## Fe (Im-3m), interstitial Cl, ferromagnetic, under 1 bar each of HCl and H2, if no compound forms
RPBE results
remark: not checked against measurements; the small cell strains the interstitial, raising its energy
log₁₀ solubility of Cl (Cl/host atomic ratio) at 100 °C: -81.9
log₁₀ solubility of Cl (Cl/host atomic ratio) at 400 °C: -47.5
log₁₀ solubility of Cl (Cl/host atomic ratio) at 800 °C: -31.5

## product complex of the gas-phase protolysis Rh(MeCp)(chd) + CH3SH → Rh(CH3S)(chd) + MeCpH, singlet; MeCpH: 1-methylcyclopentadiene, chd: 1,3-cyclohexadiene
ωB97X-D3(BJ) results
scissile Rh–C bond distance: 2.14 Å
MBO of the Rh–C bond that breaks in the reaction: 2.07
scissile H–S bond distance: 2.55 Å
MBO of the H–S bond that breaks in the reaction: 0.00
rhodium–sulfur distance for the bond that the reaction forms: 2.39 Å
Mayer bond index of the Rh-S bond that the reaction creates: 0.82

## amorphous InGaZnO_x (In/Ga/Zn molar ratio 3/2/1), In atom (bonded to 5 O; to 6 O without the defect; 3.87 Å from the defect) at interstitial H (charge +1; as a hydroxyl; nearest metals Ga at 2.4 Å, In at 2.6 Å, Ga at 2.7 Å, Ga at 3.1 Å and Ga at 3.2 Å)
LAK on r2SCAN geometries results
remark: such values missed their lab check, which had only other elements; a learned potential made the glass; includes a lasting rearrangement of the glass
¹¹⁵In quadrupolar coupling constant C_Q: -208 MHz

## monoclinic hafnium oxide, zirconium-titanium pair (ZrHf–TiHf), charge +1, spin 1/2, about C1 symmetry, nucleus: O with 3 Hf at 2.15 to 2.24 Å and 1 Ti at 2.24 Å, 2.83 Å from the atom with the most spin
r2SCAN on HSE06 geometries results
remark: in a test radical the isotropic part was over 25% off the all-electron value
isotropic ¹⁷O hyperfine constant A_iso: -2.95 MHz
uniaxial hyperfine constant b of the oxygen-17 nucleus (A∥ = a + 2b): -3.45 MHz

## the reaction NiCl2* → NiCl* + Cl* on Si-terminated NiSi2(111) precovered with 8.7 Cl per nm², 1.15 nm² cell
RPBE//rev-vdW-DF2 results
remark: the saddle has no imaginary mode on a rigid slab; the surface itself rearranges; any barrier to entering the layer is left out
transition-state energy referenced to the vapor-phase reactant: 1.81 eV

## CuAu-I ordered In0.5Ga0.5As (P-4m2, tetragonal), platinum on the gallium site (PtGa), In and Ga in alternate (001) planes (the real alloy is mostly random), charge -1, atom: Ga with 4 As at 2.43 to 2.49 Å, 4.3 Å from the defect
PBEsol ΔSCF on r2SCAN geometries results
remark: such values missed their lab check, which had only other elements; one k-point can split like atoms by about 0.3 eV
Ga 2p core-electron binding energy shift (ΔCEBE) relative to the pristine lattice: -0.37 eV

## glassy LaAlO3, reaction La-O + HCl → La-Cl + H-O of one molecule with one La-O bond, at a representative 2.7 Å La–O bond, with the attacked La coordinated by 7 O, and the leaving O by 2 Al and 2 La at 77°, 92° and 134° to that bond
PBE0-D3(BJ) on r2SCAN+rVV10 geometries results
remark: the same calculation in r2SCAN+rVV10 missed its lab check on reaction energies; a learned potential made the glass; other bonds change too; the search is unsure in glasses with a metal; the molecule falls apart with no barrier; the attacked bond doesn't fully break; includes a lasting rearrangement of the glass
overall reaction energy from the free gas molecule and guest-free glass to the product (negative if downhill): -0.38 eV

## polar Pca2₁ phase of Hf0.5Zr0.5O2 doped with N on 3.12% of anion sites and compensated by vacancies on 1.56% of O sites, biaxially strained (-2%) (111) film, single Hf16Zr16O61N2 SQS, coherent polarization reversal by exchange of the polar and nonpolar spacer layers
DFT (PBEsol) results
remark: not checked against measurements
energy barrier to polarisation reversal, ΔE_b: 59.9 meV per formula unit
energy difference between the reversed and initial states at fixed dopant positions: 41.5 meV per formula unit
P_s = ΔP/2 along the c axis: 55.1 μC/cm2

## interstitial B at the Si-terminated NiSi2(111) ∥ Ta-terminated WC-prototype TaN(0001) coincidence interface, one solute per 0.88 nm² of interface, lattice-matched at 7:12 surface cells with a 10.9° twist, mismatch strain of -1% and -1% taken up by TaN
r2SCAN meta-GGA results
remark: this method missed its lab check; an idealized interface, with no sites tried inside the TaN; the fracture surfaces are metastable; the host has moments that may be an artifact; the conductor would break within itself first; a host atom has crossed to the other face
effect of solute on work of separation, per solute atom, Rice-Wang (positive = cohesion-enhancing, negative = embrittling), NiSi2-side fracture surface carrying the solute: 0.18 eV
change in work of separation per unit area, solute on the NiSi2 fracture surface: 0.03 J/m²

## free-standing ZrO2 slab (parent phase: tetragonal P42/nmc, orientation: (100), cation layers: 8), 5 adsorbed H2O per face per 37 Å² surface unit cell, indices based on a 3.6 × 3.6 × 5.2 Å unit cell
r2SCAN on r2SCAN+rVV10 geometries results
remark: not checked against measurements; it may have no barrier to the lower form; only metastable
E_rel w.r.t. monoclinic P21/c bulk and H2O(g) at 0 K: -138.1 meV per cation

## bimolecular oxidative-addition reaction between Ir(CH2CHCH2)(CO)2(g) and HI(g) producing IrH(CH2CHCH2)I(CO)2(g)
ωB97X-D3(BJ) results
remark: the path may end in a higher isomer of the product
S(products) − S(reactants) at 298 K and 1 bar: -159.1 J/(mol K)
vibrational zero-point term in Δ_rH: 15.1 kJ/mol

## surface reaction Ru(CH2CHCH2)2(ads) + O(ads) → Ru(CH2CHCH2)(CH2CHCH)(ads) + OH(ads) on Ru(0001)
harmonic transition-state theory on rev-vdW-DF2 results
remark: this method missed its lab check on barriers; a lower path, on which other bonds change too, may exist; the barrier may be far too high, as the path may not begin at the reactant's lowest pose
log10 of the forward rate coefficient in s⁻¹ per surface site at 300 °C, for unit coverages of the reactants: -0.3
log10 of the forward rate coefficient in s⁻¹ per surface site at 400 °C, for unit coverages of the reactants: 1.7
log10(k_rev/s⁻¹) at 300 °C, per site at unit coverages: 0.6

## adsorbate-free NiAl(110), ordered monolayer of the carboxylic acid C7HF5O2 (R-COOH → RCOO* + ½ H2, R = pentafluorophenyl), 2.89 × 10¹⁴ molecules/cm², 1 per cell
rev-vdW-DF2 results
remark: not checked against measurements
ΔE_rxn per molecule (vs uncoated surface + gas, negative if favourable): -1.85 eV
SAM formation energy per area vs the unfunctionalized surface and gas-phase precursor (favorable when negative): -5.3 eV/nm²
substrate work function before coating: 4.91 eV

## free-standing hexagonal BN monolayer with one N atom replaced by Mo
rev-vdW-DF2 results
remark: such values missed their lab check
(+/0) CTL above the VBM: 0.20 eV
vacuum-referenced (+1/0) charge transition level: -5.78 eV
(0/-) CTL above the VBM: 3.34 eV
vacuum-referenced (0/-1) charge transition level: -2.63 eV

## Mo (Im-3m), Al-Cl pair (Al on Mo's site and Cl on Mo's site), 108-site supercell, 5.13 Å apart, on lattice sites 5.23 Å apart, sharing no host neighbours
RPBE on rescaled r2SCAN geometries results
remark: the same calculation in r2SCAN missed its lab check on indium's pairs in Cu and Ag; may not be converged with the k-mesh
pair binding energy (positive when binding is favorable): -0.017 eV

## wurtzite ZnO(10-10) fluorinated to 11.9 F/nm², F atom (bonded to Mo; one of 3 alike) of intact adsorbed MoF6, adsorbed at a surface density of 0.75 × 10¹⁴ per cm²
r2SCAN ΔSCF on r2SCAN+rVV10 geometries results
remark: not checked against measurements; the surface is metastable, as it has a lower form; partly dissociated, with a bond stretched by over 18%; at best metastable, as a reacted form is lower; a bond of the surface opens
initial-state component of the F 1s binding energy shift with respect to F bound to Mo in gaseous MoF6: -0.23 eV